DFT results

| formula | symmetry | case | functional | unpaired electrons (charge +2) | unpaired electrons (charge +1) | unpaired electrons (charge 0) | unpaired electrons (charge -1) |
|---|---|---|---|---|---|---|---|
| GaPSeS3 | P1 | S_Ga | r2SCAN with HSE06 band edges | 1 | 0.00 | 1 | 0.00 |